r2SCAN run on Li₅AgO₃ (C2/m) finished: volume = 9.7 Å^3/atom
r2SCAN run on HfCdB (P3̄m1) finished: volume = 15.7 Å^3/atom